DFT results

Within RPBE, the (4 1 1) surface plane of palladium germanide Pd₈Ge (space group I4/mmm, tetragonal) is found to have a work function of 4.74 eV.
Within HSE06, ScIn₈(AsF₆)₇F₆ (space group R3̄, rhombohedral) is found to have a calculated band gap of 2.01 eV.
the hafnium tantalum silicide HfTa₁₁Si₂₄ (space group C2, monoclinic) was studied in r²SCAN, where its volume equals 14.5 Å³ per atom.
Rh₄GeSb₃(0 1 1) surface (space group Pm, monoclinic) was studied in r²SCAN, where its surface energy equals 1.06 J/m².
Within r²SCAN, the (010) surface of NiGeSb (space group Pbca) (remark: on (010), O next to Ge, H to Sb) is found to have a barrier to splitting gaseous H2O in r2SCAN of 0.62 eV, a barrier to splitting adsorbed H2O in r2SCAN of 0.82 eV, a transition-state energy for splitting H2O in r2SCAN of 0.616 eV and an energy of H2O's fragments side by side in r2SCAN of 0.46 eV.
Within r²SCAN, the (2 0 3) surface plane of magnesium gallium germanide Mg₃Ga₂Ge₃ (space group Pnma, orthorhombic) is found to have a work function of 3.86 eV.
perovskite ScVO₃ was studied in HSE06, where its formation energy equals -3.21 eV per atom.
intermetallic Y₂Ir(0 1 0) surface (space group Pnma, orthorhombic) was studied in r²SCAN (remark: on (010), C next to Y, H to Ir and Y), where its barrier to splitting gaseous CH4 in r2SCAN equals 0.77 eV, its barrier to splitting adsorbed CH4 in r2SCAN equals 0.92 eV, its transition-state energy for splitting CH4 in r2SCAN equals 0.77 eV and its energy of CH4's fragments side by side in r2SCAN equals -0.55 eV.
the potassium iron fluoride K₂FeF₅ (space group Pnma, orthorhombic) was studied in r²SCAN+U, where its largest atomic moment equals 4.02 μB, its magnetisation equals 0.00 T and its lead of parallel spins over the best other order equals -36 meV per magnetic atom. As measured, K2FeF5 (Pna21) has an ordered moment of 3 μB (for Fe, extrapolated to 0 K).
SbS2 (space group C2/m) was studied in HSE06, where its calculated least direct gap equals 2.09 eV and its calculated band gap with spin-orbit coupling equals 1.69 eV.
Within r²SCAN, the lead yttrium nitride PbY₄N₃ (space group P6₃/mmc, hexagonal) is found to have a formation energy of -1.63 eV per atom.
β′-MoO₃ was studied in r²SCAN, where its formation energy equals -2.07 eV per atom. As measured, MoO3 (Pnma) has a formation enthalpy of -755.3 kJ/mol (298 K).
the barium silver sulfide BaAg₂S₂ (space group P3̄m1, trigonal) was studied in DD-r²SCANH with spin-orbit coupling, where its calculated band gap equals 2.31 eV.
TiGeO3 (space group R-3) was studied in optB86b-vdW, where its density equals 3.99 g/cm³ and its energy above competing phases equals 54 meV/atom.
A neutral Sc vacancy in ScPd (space group Pm-3m) (Sc-rich) was studied in PBEsol, where its formation energy equals 2.30 eV.
intermetallic SrPdCd₂(0 1 0) surface (space group Cmcm, orthorhombic) was studied in r²SCAN, where its work function equals 2.65 eV.
Within r²SCAN+D4, ordered GeSe₀.₈₇₅S₀.₁₂₅ (space group P1̄, triclinic) is found to have a volume of 23.6 Å³ per atom.
Mn7SiO12 (space group I41/acd) was studied in r²SCAN+U, where its shear modulus equals 66 GPa and its Young's modulus equals 178 GPa.
the scandium selenide Sc₂Se₃ (space group Fddd, orthorhombic) was studied in r²SCANh, where its formation energy equals -2.03 eV per atom.
O at an interstitial site in hafnium zirconium nitride Hf₅ZrN₅ (space group C2/m, monoclinic) was studied in r²SCAN (remark: with one N atom pushed out of its site, with the framework broken), where its binding energy of one added O atom equals 4.64 eV.
cementite (Fe3C) (space group Pnma) was studied in r²SCAN, where its calculated band gap equals 0.00 eV. In experiments on it, the band gap is 0 eV (a metal, no gap).
Within r²SCAN, intermetallic NiAl₅ (space group I4/mcm, tetragonal) is found to have a net magnetic moment of 0.00 μB per atom.
Ag₂InGaSeS₃ (space group P1, triclinic) was studied in HSE06 with spin-orbit coupling where it matters, averaged at 300 K, over all directions, where its mean hole mass in HSE06 equals 0.83 mₑ.
Within r²SCAN, against HSE06's band edges, Bi-site Cr in Bi₁₄O₂₀(SO₄) (space group Cm, monoclinic) is found to have a defect's donor level, below the conduction-band bottom of 1.59 eV, a defect's acceptor level, above the valence-band top of 3.29 eV and a defect's deepest level, from the nearer band edge of 1.84 eV.
elpasolite-type (NH₄)₂NaInF₆ was studied in HSE06, where its calculated least direct gap equals 7.73 eV.
the yttrium gallium oxide Y₄Ga₂O₉ (space group P2₁/c, monoclinic) was studied in r²SCAN, where its net magnetic moment equals 0.00 μB per atom.
Within r²SCAN+rVV10, the (0001) surface plane of lead cadmium bromide Pb₂CdBr₆ (space group P3̄, trigonal) is found to have a surface energy of 0.11 J/m².
Within RPBE, the (101̄0) surface plane of niobium telluride Nb₃Te₄ (space group P6₃/m, hexagonal) (slab: large) is found to have an adsorption energy of H by RPBE of -0.87 eV, an adsorption energy of N by RPBE of -1.66 eV and an adsorption energy of H less that of N by RPBE of 0.792 eV.
Within r²SCAN+rVV10, Sr₂MgTeO₆ (space group C2/m, monoclinic) is found to have a volume of 12.3 Å³ per atom.
Within HSE06+D3, (H₃O)₂HfF₆ (space group P3̄m1, trigonal) (window: 450 700) (remark: relaxed again to a volume 9% larger than its try's) is found to have a highest vibration at Γ, without the longitudinal shift, in HSE06 of 3102 cm⁻¹.
the sodium copper oxide NaCuO (space group I4/mmm, tetragonal) was studied in HSE06, where its calculated least direct gap equals 2.82 eV.
triclinic CaGe₂O₅ was studied in HSE06, where its calculated band gap equals 4.62 eV.